Calculated properties

Calculations on TiNbGaAl (space group Pmmm) with DFT-r2SCAN yield a shear modulus of 67.3 GPa, a Young's modulus of 174 GPa, a Poisson ratio of 0.30, a density of 6.16 g/cm³, a hydrostatic bulk modulus of 142 GPa and a universal anisotropy index of 2.8. Calculations on RuPdGa₂ (space group P4/mmm) with DFT-r2SCAN yield a shear modulus of 74.5 GPa, a Young's modulus of 198 GPa, a Poisson ratio of 0.33, a density of 10.3 g/cm³, a hydrostatic bulk modulus of 189 GPa and a universal anisotropy index of 0.09. Calculations on LaAlV₂O₈ (space group P3̄m1) with DFT-r2SCAN yield a shear modulus of 42.6 GPa, a Young's modulus of 114 GPa, a Poisson ratio of 0.34, a density of 4.03 g/cm³, a hydrostatic bulk modulus of 117 GPa and a universal anisotropy index of 0.75. Calculations on V₃FeRu₄ (space group R3̄m) with DFT-r2SCAN yield a shear modulus of 99.7 GPa, a Young's modulus of 264 GPa, a Poisson ratio of 0.33, a density of 9.56 g/cm³, a hydrostatic bulk modulus of 253 GPa and a universal anisotropy index of 0.13. With DFT-r2SCAN, we obtain for Pd7Pt4Ag (space group P-3m1) a shear modulus of 58.4 GPa, a Young's modulus of 160 GPa, a Poisson ratio of 0.37, a density of 14.9 g/cm³, a hydrostatic bulk modulus of 199 GPa and a universal anisotropy index of 1.1. Calculations on FeNi₄ (space group I4/m) with DFT-r2SCAN yield a shear modulus of 93.9 GPa, a Young's modulus of 245 GPa, a Poisson ratio of 0.31, a density of 8.95 g/cm³, a hydrostatic bulk modulus of 210 GPa and a universal anisotropy index of 1.1. Experiment gives Fe0.2Ni0.8 (alloy, fcc, Fm-3m) a density of 8.65 g/cm³ (298 K). With DFT-r2SCAN, we obtain for MoCoRu₂ (space group P4/mmm) a shear modulus of 142 GPa, a Young's modulus of 361 GPa, a Poisson ratio of 0.27, a density of 11.2 g/cm³, a hydrostatic bulk modulus of 262 GPa and a universal anisotropy index of 0.98. Calculations on Hf₄C₂BiSe (space group P6̄m2) with DFT-r2SCAN yield a shear modulus of 82.8 GPa, a Young's modulus of 210 GPa, a Poisson ratio of 0.27, a density of 12.5 g/cm³, a hydrostatic bulk modulus of 150 GPa and a universal anisotropy index of 0.15. With DFT-r2SCAN, we obtain for PrMg (space group Pm3̄m) a shear modulus of 23.0 GPa, a Young's modulus of 57.3 GPa, a Poisson ratio of 0.25, a density of 4.54 g/cm³, a hydrostatic bulk modulus of 37.6 GPa and a universal anisotropy index of 2.3. Calculations on MgZnGeO4 (space group Imma) with DFT-r2SCAN yield a shear modulus of 91.5 GPa, a Young's modulus of 236 GPa, a Poisson ratio of 0.29, a density of 5.28 g/cm³, a hydrostatic bulk modulus of 186 GPa and a universal anisotropy index of 0.23. With DFT-r2SCAN, we obtain for GaTi₄N₃ (space group P6₃/mmc) a shear modulus of 158 GPa, a Young's modulus of 382 GPa, a Poisson ratio of 0.21, a density of 5.64 g/cm³, a hydrostatic bulk modulus of 217 GPa and a universal anisotropy index of 0.02. Calculations on MgZn₄Ge (space group F4̄3m) with DFT-r2SCAN yield a shear modulus of 11.5 GPa, a Young's modulus of 32.7 GPa, a Poisson ratio of 0.43, a density of 6.09 g/cm³, a hydrostatic bulk modulus of 75.1 GPa and a universal anisotropy index of 0.33.